Simulation summary

formula  case  functional  remark  average length of the stretching bonds [angstrom]  Cartesian interatomic force constant along the bond [eV/Å²]
hydroxylated α-cristobalite SiO2(101) (single silanols, 4.9 OH/nm²)  band of the symmetric Ru-C stretch of C bonded to O and Ru (one mode per cell) at the reacting site after the step O-H* + RuCpEt(CO)2 → O-Ru(C5H5)(CO)2* + C2H6, 1.6 nm² surface cell  r2SCAN+rVV10  the product may have lower forms  1.868  12.3